First-principles data

4H-SiC (P63mc, #186), S_{C}–O_{C} center, 4H polytype, charge 0, C1 symmetry, local vibrational mode: the only one, an asymmetric Si-O-Si stretch | r2SCAN (remark: the structure may be metastable in r2SCAN) | kinetic energy distribution (KED) fraction for the O atom in the defect 0.66 | kinetic energy distribution (KED) fraction for one silicon atom 1.62 Å from the defect's oxygen 0.11 | kinetic energy fraction of the mode localized on a C atom near the defect 0.11 | kinetic energy distribution (KED) fraction for one silicon atom 1.68 Å from the defect's oxygen 0.07 | angle of the mode eigenvector to the crystallographic c axis at the defect's oxygen atom 52 deg